Computed values

Task: estimate the BLYP result for tetragonal In4GeBi2Te [No. 121].
Answer: calculated E_gap 0.0 eV